First-principles data

DFT-r2SCAN predicts that anti-CdI2-type Ti2O has a PDOS(E_F) of titanium 3d orbitals per eV per atom of Ti of 0.44 and a PDOS(E_F) of oxygen 2p orbitals per eV per atom of O of 0.032.
DFT-r2SCAN gives Ca3Ni6GaB2 [R-3m] a PDOS(E_F) of calcium 3d orbitals per eV per atom of Ca of 0.28, a PDOS(E_F) of nickel 3d orbitals per eV per atom of Ni of 0.47, a PDOS(E_F) of gallium 4s orbitals per eV per atom of Ga of 0.027, a PDOS(E_F) of gallium 4p orbitals per eV per atom of Ga of 0.77 and a PDOS(E_F) of boron 2p orbitals per eV per atom of B of 0.30.
DFT-r2SCAN gives Sr2Zn4InAl3 [P-4m2] a PDOS(E_F) of strontium 4d orbitals per eV per atom of Sr of 0.50, a PDOS(E_F) of zinc 3d orbitals per eV per atom of Zn of 0.013, a PDOS(E_F) of indium 5s orbitals per eV per atom of In of 0.053, a PDOS(E_F) of indium 5p orbitals per eV per atom of In of 0.36 and a PDOS(E_F) of aluminum 3p orbitals per eV per atom of Al of 0.51.
DFT-r2SCAN predicts that Ca5LaTl6 [Cmmm] has a PDOS(E_F) of calcium 3d orbitals per eV per atom of Ca of 0.30, a PDOS(E_F) of lanthanum 5d orbitals per eV per atom of La of 0.83, a PDOS(E_F) of lanthanum 4f orbitals per eV per atom of La of 0.12, a PDOS(E_F) of thallium 6s orbitals per eV per atom of Tl of 0.046 and a PDOS(E_F) of thallium 6p orbitals per eV per atom of Tl of 0.50.
DFT-r2SCAN gives SrRu2Ge2 [Fddd] a PDOS(E_F) of strontium 4d orbitals per eV per atom of Sr of 0.074, a PDOS(E_F) of ruthenium 4d orbitals per eV per atom of Ru of 0.34, a PDOS(E_F) of germanium 4s orbitals per eV per atom of Ge of 0.008 and a PDOS(E_F) of germanium 4p orbitals per eV per atom of Ge of 0.10.
DFT-r2SCAN gives Mn2CuSnGe [Pmma] a PDOS(E_F) of manganese 3d orbitals per eV per atom of Mn of 0.62, a PDOS(E_F) of copper 3d orbitals per eV per atom of Cu of 0.073, a PDOS(E_F) of tin 5s orbitals per eV per atom of Sn of 0.030, a PDOS(E_F) of tin 5p orbitals per eV per atom of Sn of 0.20, a PDOS(E_F) of germanium 4s orbitals per eV per atom of Ge of 0.022 and a PDOS(E_F) of germanium 4p orbitals per eV per atom of Ge of 0.28.
DFT-r2SCAN gives VRh5Ir6 [Immm] a PDOS(E_F) of vanadium 3d orbitals per eV per atom of V of 0.88, a PDOS(E_F) of rhodium 4d orbitals per eV per atom of Rh of 0.97 and a PDOS(E_F) of iridium 5d orbitals per eV per atom of Ir of 0.85.
DFT-r2SCAN gives Ca2AgIn [Fm-3m] a PDOS(E_F) of calcium 3d orbitals per eV per atom of Ca of 0.43, a PDOS(E_F) of silver 4d orbitals per eV per atom of Ag of 0.069, a PDOS(E_F) of indium 5s orbitals per eV per atom of In of 0.013 and a PDOS(E_F) of indium 5p orbitals per eV per atom of In of 1.12.
DFT-r2SCAN gives Zr5Ru4In [P4/mmm] a PDOS(E_F) of zirconium 4d orbitals per eV per atom of Zr of 0.35, a PDOS(E_F) of ruthenium 4d orbitals per eV per atom of Ru of 0.20, a PDOS(E_F) of indium 5s orbitals per eV per atom of In of 0.023 and a PDOS(E_F) of indium 5p orbitals per eV per atom of In of 0.20.
DFT-r2SCAN gives Ti2VMo [F-43m] a PDOS(E_F) of titanium 3d orbitals per eV per atom of Ti of 1.13, a PDOS(E_F) of vanadium 3d orbitals per eV per atom of V of 1.07 and a PDOS(E_F) of molybdenum 4d orbitals per eV per atom of Mo of 0.64.
DFT-r2SCAN gives YAgO [Cmce] a PDOS(E_F) of silver 4d orbitals per eV per atom of Ag of 0.045, a PDOS(E_F) of yttrium 4d orbitals per eV per atom of Y of 0.38 and a PDOS(E_F) of oxygen 2p orbitals per eV per atom of O of 0.055.
DFT-r2SCAN gives SrPt2InGe [P2_1/m] a PDOS(E_F) of strontium 4d orbitals per eV per atom of Sr of 0.43, a PDOS(E_F) of platinum 5d orbitals per eV per atom of Pt of 0.29, a PDOS(E_F) of indium 5s orbitals per eV per atom of In of 0.051, a PDOS(E_F) of indium 5p orbitals per eV per atom of In of 0.56, a PDOS(E_F) of germanium 4s orbitals per eV per atom of Ge of 0.067 and a PDOS(E_F) of germanium 4p orbitals per eV per atom of Ge of 0.45.
DFT-r2SCAN gives KBa2Bi2O7 [I4mm] a PDOS(E_F) of barium 5d orbitals per eV per atom of Ba of 0.008, a PDOS(E_F) of bismuth 6s orbitals per eV per atom of Bi of 0.16, a PDOS(E_F) of bismuth 6p orbitals per eV per atom of Bi of 0.024 and a PDOS(E_F) of oxygen 2p orbitals per eV per atom of O of 0.11.
DFT-r2SCAN predicts that IrPd3In4 [P4/mmm] has a PDOS(E_F) of iridium 5d orbitals per eV per atom of Ir of 0.36, a PDOS(E_F) of palladium 4d orbitals per eV per atom of Pd of 0.18, a PDOS(E_F) of indium 5s orbitals per eV per atom of In of 0.057 and a PDOS(E_F) of indium 5p orbitals per eV per atom of In of 0.23.
DFT-r2SCAN gives Sc3Co8Sn [P3m1] a PDOS(E_F) of scandium 3d orbitals per eV per atom of Sc of 0.31, a PDOS(E_F) of cobalt 3d orbitals per eV per atom of Co of 0.86, a PDOS(E_F) of tin 5s orbitals per eV per atom of Sn of 0.031 and a PDOS(E_F) of tin 5p orbitals per eV per atom of Sn of 0.18.
DFT-r2SCAN gives HfZr2Mn8Al [P3m1] a PDOS(E_F) of hafnium 5d orbitals per eV per atom of Hf of 0.71, a PDOS(E_F) of zirconium 4d orbitals per eV per atom of Zr of 0.64, a PDOS(E_F) of manganese 3d orbitals per eV per atom of Mn of 0.53 and a PDOS(E_F) of aluminum 3p orbitals per eV per atom of Al of 0.23.